DFT results

| Compound | Symmetry | System | Functional | Remark | Result |
|---|---|---|---|---|---|
| Si2Cl6 adsorbed on the C6H6-precovered, Si-terminated C54-TiSi2(111) surface (1.7 C6H6/nm²) | - | surface cell area 1.82 nm² | r²SCAN+rVV10//rev-vdW-DF2 | the same calculation in rev-vdW-DF2 missed its lab check on clean surfaces | binding energy to the surface (negative if bound) -0.67 eV |
| shorted metal-ferroelectric-metal structure of Pca2_1 Hf0.5Zr0.5O2(001) with W(110) as top and bottom electrodes | - | 8 cation planes thick, ordered alloy, bcc W strained to fit the film, abrupt single-domain model, polarization counted from cubic fluorite, with Zr in place of all the outermost cations at its top interface, polarized toward the top interface | LDA on r²SCAN+rVV10 geometries | the same calculation in HSE06 missed its lab check | electron Schottky barrier height with polarization pointing away from the interface 1.26 eV; electron barrier height for polarization directed toward the interface 1.75 eV; p-type Schottky barrier with polarisation pointing away from the interface 2.74 eV; E_F − E_V at the interface that the polarisation points towards 2.25 eV |
| Si3Ge (P-4m2) doped with thallium to 3.8×10²⁰ cm⁻³ (1.04% of the silicon sites) | - | ordered alloy, neutral dopants (periodic supercell), site neighbored by 2 Si and 2 Ge, pristine r2SCAN lattice, site symmetry mm2, spin-orbit coupling excluded | r2SCAN meta-GGA | not checked against measurements; another form is close in energy, and other methods may prefer it; the mass is rough, as the band is strongly mixed | doped-to-undoped band velocity ratio at the Fermi surface, corrected for supercell band folding 0.89 |
| wurtzite aluminum nitride | P6_3mc, #186 | nickel on the aluminum site, charge state -1, 2 unpaired electrons | r2SCAN meta-GGA | - | on-site IFC of Ni (softest axis) 10.7 eV/Å²; on-site force constant of Ni along the intermediate principal axis 11.8 eV/Å²; Ni self-force constant along the stiffest principal axis 12.1 eV/Å² |
| one additional Co atom in an amorphous SiO2 network carrying one OH group per six Si atoms | - | in the +1 charge state, mean over the most stable site of each cell | r2SCAN meta-GGA | this method missed its lab check; the glass is a bond-switching model | shortest Co–X distance (X = any atom) 2.02 Å |
| N dangling bond back-bonded to two Si with H added, near the interface of Si3N4 with the polar faces of GaN | - | 4.6 Å deep in a-Si3N4 on N-face GaN (000-1), interface 2 | HSE06 hybrid DFT | one site in one model; a lower structure may be missing; not checked against measurements | hydrogen binding energy relative to the interstitial 1.8 Å inside amorphous Si3N4, with the Fermi level at the middle of the GaN band gap (positive if bound) 0.27 eV; hydrogen binding energy relative to the interstitial 1.8 Å inside amorphous Si3N4, with the Fermi level at the GaN conduction band minimum (positive if bound) 0.27 eV |
| S substituting for Co at the Σ9 (221)[1-10] symmetric tilt grain boundary in fluorite CoSi2 | - | Co substitutional site, 0.6 Å off the boundary plane, 1 solute/1.27 nm² | r2SCAN meta-GGA | not checked against measurements | solute segregation energy, referenced to a substitutional site in bulk CoSi2 (negative values favour segregation) 0.12 eV |
| monoclinic HfO2(010) sandwiched between W(110) electrodes with 5.6 additional O atoms/nm² | - | Hf atom (bonded to 6 O at 2.05 to 2.18 Å and 1 H at 2.21 Å; bonded to the added H; 2.8 Å into the monoclinic HfO2(010) from the electrode's outer plane) at H on O's site (1.8 Å into the monoclinic HfO2(010) from the electrode's outer plane) in a stack | PBEsol ΔSCF on r²SCAN geometries | atoms' shifts narrowly missed their lab check; one small model of the interface; includes a wider rearrangement of the stack; without the defect, a final state screened by an electron from the metal, up to 1 eV under the poorly screened one; a final state screened by an electron from the metal, up to 1 eV under the poorly screened one; the frozen core made Hf's shifts 21% too large in test molecules | Hf 4f BE shift vs. the same atom without the defect -0.55 eV; initial-state term of ΔE_B(Hf 4f) relative to the same atom in the defect-free model -0.24 eV; final-state (screening) contribution to the Hf 4f binding energy shift relative to the same atom in the defect-free structure -0.31 eV |
| SiH2I on the Si-terminated (110) surface of Mo3Si precovered with 14.8 F/nm² | - | surface cell area 1.35 nm² | optB88-vdW//rev-vdW-DF2 | the same calculation in rev-vdW-DF2 missed its lab check on clean surfaces; the surface itself rearranges; the layer rearranges into a lower form than its reference; an adsorbed state may be short-lived; the layer has a lower arrangement that the search missed; may include a further rebuilding of the surface; the clean surface was searched harder than the layer | change in adsorbate binding energy from the clean surface (positive = weakened, negative = strengthened) 1.44 eV |
| Ge DB backed by three Ge atoms near the Ge(001)/GeO2 interface | - | 1.5 Å into the Ge from interface 2, total charge 0, reaction: Ge• + HF → Ge-F + H | r²SCAN+rVV10 | one path at one site in one model; the released atom ends up bonded, not free; not checked against measurements | IS energy referenced to the separated reactants, neutral dangling bond and gas-phase HF -0.50 eV; apparent reaction barrier measured from the isolated neutral dangling bond and gaseous HF 1.08 eV; E_FS relative to neutral DB + HF(g) 0.61 eV |
| hafnium diboride | P6/mmm, #191 | bismuth on the boron site | r2SCAN meta-GGA | not checked against measurements; may not be converged with the cell's size | dissolution energy of Bi with elemental bulk Bi and B as reference states 11.77 eV |
| hydroxylated hexagonal La2O3(0001), with 10.0 OH per nm² | - | surface O atom (bonded to 5 La; 3.3 Å below the adsorbate-free surface's top heavy atom) beside reacted F2 (split into 2 × F (on La)), coverage 0.83 per nm² | r²SCAN ΔSCF on r²SCAN+rVV10 geometries | its lab check passed, but had no case like this; one of several forms of this termination; the surface is metastable, as it has a lower form; other products may be lower; a little less sure, as it converged slowly | O 1s BE (vs. E_vac of the adsorbate-free surface, one-point calibration to experiment) 531.86 eV |
| rearranged form of bare monoclinic HfO2(001) | - | one impact of a neutral 25 eV Ar atom, incident along the normal, on a line that passes 1.65 Å from O 0.1 Å below the top and 1.17 Å from O 1.7 Å below the top, slab at 0 K, depths below the host's highest atom, negative above it | r²SCAN molecular dynamics | the total energy wasn't well conserved; one trajectory, not a mean | projectile KE after 1.2 fs 25.02 eV; projectile KE after 7.1 fs 24.94 eV; projectile KE after 13 fs 24.33 eV; projectile KE after 19 fs 22.29 eV; projectile KE after 25.2 fs 19.48 eV; projectile KE after 31.8 fs 15.18 eV |
| amorphous In-Zn-O with In:Zn = 5:1 | - | In atom (bonded to 6 O; to 5 O without the defect; 2.74 Å from the defect) at interstitial H (charge -1; as a hydroxyl; nearest metals In at 2.7 Å, In at 2.7 Å, In at 2.9 Å, In at 3.3 Å and In at 3.3 Å) | r2SCAN meta-GGA | such values missed their lab check, which had only other elements; a learned potential made the glass; metals trap two of the electrons, and in HSE06 such forms are almost never as stable as charge +1; includes a lasting rearrangement of the glass | nuclear quadrupole interaction constant C_Q(¹¹⁵In) -271 MHz; η_Q 0.38 |
| diamond-cubic germanium | - | vacancy–antimony complex (V_{Ge}–Sb_{Ge}), at the measured lattice, charge -1, spin 1, about C3v symmetry, nucleus: Ge with 3 Ge at 2.48 to 2.50 Å, with the most spin, mean of 3 alike | HSE06 hybrid DFT | the ground state is unsure; probably depends on the cell's size; the isotropic part lacks core polarization | isotropic ⁷³Ge hyperfine constant -85.8 MHz; uniaxial part (A∥ − A_iso)/2 of the Ge-73 hyperfine tensor -5.03 MHz |
| amorphous In-Zn-O with In:Zn = 1:1 | - | In atom (bonded to 5 O at 2.04 to 2.32 Å), melt-quench model no. 5, without defects | LAK on r²SCAN geometries | such values missed their lab check, which had only other elements; a learned potential made the glass | nuclear quadrupole interaction constant C_Q(¹¹⁵In) -270 MHz |
| O(2×1)/Mo(110) with threefold-hollow adsorption at θ_O = 0.5 | - | surface Mo atom (bonded to O and 10 Mo, and to O of the adsorbate; 1.1 Å below the adsorbate-free surface's top heavy atom) beside reacted dicobalt hexacarbonyl tert-butylacetylene (rearranged), surface concentration Γ = 0.55 nm⁻² | r²SCAN ΔSCF on r²SCAN+rVV10 geometries | its lab check passed, but had no case like this; other products may be lower | BE(Mo 3d5/2) relative to the Fermi edge with single-line experimental calibration 228.25 eV; XPS chemical shift of Mo 3d5/2 from the substrate component 0.36 eV; initial-state Mo 3d5/2 chemical shift referenced to the substrate signal 0.47 eV; final-state relaxation term in BE(Mo 3d5/2) − BE(substrate Mo 3d5/2) -0.11 eV |
| hydroxylated wurtzite ZnO(0001), with 5.6 bridging OH per nm² | - | reaction OH* + NH3 → NH2* + H2O (surface group's replacement), 1.08 nm² cell | transition-state theory on HSE06-D3(BJ)//r²SCAN+rVV10 | not checked against measurements; the polar slab has an unscreened field; the product isn't quite the equation's; the products lie above the transition state | log10 of the rate constant in s⁻¹ from the adsorbed state at 100 °C 7.7; log10 of the rate constant in s⁻¹ from the adsorbed state at 200 °C 8.6; log10 of the rate constant in s⁻¹ from the adsorbed state at 300 °C 9.2; log10 of the rate constant in s⁻¹ from the adsorbed state at 400 °C 9.6 |
| titanium trialuminide | I4/mmm, #139 | potassium on the aluminum site, energetically preferred site among the inequivalent ones | PBEsol on r²SCAN geometries | not checked against measurements | dissolution energy of K with elemental bulk K and Al as reference states 4.66 eV |
| β-Ga2O3 | C2/m | Fe on Ga's site next to In on Ga's site, charge +1, spin 2, on the Ga site with 6 O at a mean 2.00 Å and the Ga site with 6 O at a mean 2.00 Å, about C1 symmetry, nucleus: Ga with 6 O at 1.91 to 2.13 Å, 3.03 Å from the atom with the most spin | r²SCAN on HSE06 geometries | the ground state is unsure; the isotropic part lacks core polarization; in a test radical the isotropic part was over 25% off the all-electron value | gallium-69 contact hyperfine constant 10.2 MHz; axial hyperfine coupling constant b of ⁶⁹Ga (with A∥ = a + 2b) 1.01 MHz |
| amorphous Ga-Zn-O with Ga:Zn = 1:5 | - | H atom (neighbours Zn at 1.67 Å (which has 3 O), Zn at 1.74 Å (3 O); nearest O at 2.90 and 2.92 Å) at an O vacancy holding one H (charge 0; as H on metal; the missing O was bonded to 1 Ga and 2 Zn; nearest metals Zn at 1.8 Å, Zn at 2.1 Å, Zn at 2.7 Å, Ga at 2.7 Å and Zn at 2.8 Å) | HSE06 on r²SCAN geometries | not checked against measurements; a learned potential made the glass; this form is never the stable one in HSE06 | isotropic hyperfine constant A_iso of ¹H 5.7 MHz; ¹H A-tensor principal value (smallest by absolute value) 4.6 MHz; ¹H A-tensor principal value (middle by absolute value) 5.2 MHz; principal value of A(¹H) with the largest magnitude 7.3 MHz |
| Mo at the Σ9 symmetric tilt grain boundary with [1-10] tilt axis and (114) habit plane in fcc Rh | - | A = 1.23 nm² per solute | RPBE | the same calculation in r2SCAN missed its lab check | minimum segregation energy over all sites, relative to a substitutional site in bulk Rh (negative if bound) -0.17 eV |
| gas-phase ion-pair formation e⁻ + TeCl(NHtBu) → TeCl⁻ + NHtBu⁺ (rearranged) + e⁻ | - | - | B2GP-PLYP-D3(BJ)//ωB97X-D3(BJ) | not checked against measurements | minimum energy thermochemically required for the reaction at 0 K 4.94 eV |
| bare Al(111) surface | - | surface Al atom (bonded to 6 Al, and to C of the adsorbate; 0.5 Å above the adsorbate-free surface's top heavy atom) beside the adsorbed product of the step Pt(MeCp)Me3 → Pt(MeCp)Me2* + Me*, surface concentration Γ = 0.91 nm⁻² | PBEsol ΔSCF on r²SCAN+rVV10 geometries | its lab check passed, but had no case like this; the product may have lower forms | BE(Al 2p3/2) relative to the Fermi edge with single-line experimental calibration 72.60 eV; XPS chemical shift of Al 2p3/2 from the substrate component -0.04 eV |